Within SevenNet-0 (machine-learned potential), Sn3STe2 (space group P-3m1) (-1% uniaxial strain along [0001]) is found to have an energy relative to the unstrained cell of 0.234 meV/atom and a uniaxial stress, positive in tension of -0.232 GPa.
Within PET-OMAD-S (machine-learned potential), ordered In₀.₂₅Ga₀.₇₅P₀.₂₅As₀.₇₅ (space group Pmm2, No. 25) (-3% [010] uniaxial strain) is found to have an energy relative to the unstrained cell of 6.418 meV/atom and a uniaxial stress, positive in tension of -3.019 GPa.